{"formula": "Sc3In2AlN6", "sg": "C2/m, monoclinic", "xc": "LDA", "G_VRH [GPa]": 127.7, "isotropic Young's modulus in the Voigt–Reuss–Hill (VRH) scheme [GPa]": 320.9}
{"formula": "ordered WSe0.5Te1.5", "sg": "Pm, monoclinic", "case": "V_W[0] (site 3 of 4), 24 atoms per supercell", "xc": "r²SCAN+D3(BJ)", "D(E) averaged from about 0.4 eV below to about 0.4 eV above E_F [states/eV per atom]": 0.384}
{"formula": "SnSTe", "sg": "P3m1, trigonal", "case": "nanosheet, 2L", "xc": "vdW-DF-cx", "D(E) averaged from about 0.2 eV below to about 0.2 eV above E_F [states/eV per atom]": 0.364}
{"formula": "(110)-oriented LiGe surface", "sg": "I4_1/a, tetragonal", "case": "film thickness 7.0 Å", "xc": "PBEsol", "D(E) averaged from about 0.2 eV below to about 0.2 eV above E_F [states/eV per atom]": 0.316}